scandium niobium oxide ScNbO4 [Cmmm, No. 65], +0.8% uniaxial strain along [100]; GGA-PBEsol; cell volume per atom 12 Å^3/atom
SnSi3O8 [C2, No. 5], +1.5% biaxial strain in the (001) plane; GGA-PBEsol (remark: doubtful); b-axis length 7.289 Å